{"compound": "Cs2CO3", "space_group": "Pnma", "method": "r2SCAN", "electron effective mass along the a axis [m_0]": 0.50, "conduction-band effective mass along b [m_0]": 0.63, "me*[001] [m_0]": 0.66}
{"compound": "YNi4Rh", "space_group": "#65", "method": "r2SCAN", "μ0M [T]": 0.30, "spin polarization ratio at the Fermi level [%]": -36}
{"compound": "SrCaSnN", "space_group": "#63", "method": "r2SCAN", "width of the energy range where the principal components of Re ε differ in sign [eV]": 1.79, "average interband ε₂ between 800 and 2500 nm": 3.2}
{"compound": "Sc6SnP2S3", "space_group": "C2/m", "method": "r2SCAN", "imaginary part of the dielectric constant due to interband transitions at 0.5 eV": 32, "imaginary part of the dielectric constant due to interband transitions at 0.75 eV": 13, "imaginary part of the dielectric constant due to interband transitions at 1 eV": 11, "imaginary part of the dielectric constant due to interband transitions at 1.25 eV": 9.4, "imaginary part of the dielectric constant due to interband transitions at 1.5 eV": 9.9, "imaginary part of the dielectric constant due to interband transitions at 2 eV": 11}